DFT results

the C-doped Σ3(110) twist grain boundary in bcc molybdenum (one solute atom per 0.84 nm²) was studied in RPBE (remark: the same calculation in r2SCAN missed its lab check), where its segregation energy from an interstitial site in bulk Mo (negative if bound) (most stable site) equals -1.17 eV.